Calculated properties

formula  symmetry  case  method  result
Ti3SnO8  P2/m  -  r²SCAN  total magnetic moment per atom 0.00 μB/atom
MnP-type NiSi  Pnma  dilute Bi solute  r²SCAN  dissolution energy of bismuth 2.61 eV; solution energy of Bi at the solubility limit 2.61 eV; lattice volume change per dissolved bismuth atom 14.0 Å3
orthorhombic BiInO4  Cmmm, orthorhombic  -  the study of doping limits (r2SCAN+rVV10, against HSE06's band edges)  depth of the n-type pinning level below the bottom of the conduction band -1.80 eV; p-type doping limit relative to the valence band maximum 1.57 eV
Sc5Si4  Pnma  -  GGA-PBEsol  shear elastic modulus 56 GPa; Young's modulus 141 GPa
monoclinic Ba2Ca(BO3)2  C2/m, monoclinic  -  HSE  total magnetic moment per atom 0.00 μB/atom
CrB-type ScSi  Cmcm, orthorhombic  -  r²SCAN  average energy of a set of vacancies 2.13 eV
rhombohedral PbBi2Te4  R-3m, rhombohedral  -  HSE06+D3  total magnetic moment per atom 0.00 μB/atom
orthorhombic Ca3In2O6  Pmc21, orthorhombic  -  r²SCAN  bulk modulus K 129 GPa
orthorhombic Zr2TiN  Immm, orthorhombic  -  GGA-PBEsol  bulk modulus K 149 GPa
orthorhombic UCrC2(112) slab  Pnma, orthorhombic  -  r²SCAN  E_surf 1.92 J/m2
orthorhombic Ho2Se3  Fddd, orthorhombic  -  r2SCAN+rVV10  mean atomic volume 27.8 Å³/atom
orthorhombic BiSn7O16  Immm, orthorhombic  -  r2SCANh  mean atomic volume 12.3 Å³/atom
Mg5HfPt6  Cmmm  -  r²SCAN  total magnetic moment per atom 0.00 μB/atom
Co2NbSi  Fm-3m  -  r²SCAN  largest atomic magnetic moment 1.41 μB; magnetization 0.68 T; absolute spin polarisation at the Fermi level 80 %; energy advantage of parallel spin alignment over the best alternative arrangement 103 meV per magnetic atom
Ca5MgO6  C2/m  -  r²SCAN  mean atomic volume 13.0 Å³/atom
Fe3CoGa  Cm  -  r²SCAN  elongation of the equilibrium crystal shape 1.04; degree of flatness of the equilibrium particle shape 1.07; Wulff-averaged surface energy 2.09 J/m2; E_f of a 5 nm nanoparticle 0.081 eV per atom; sphericity Ψ of the equilibrium particle shape 0.95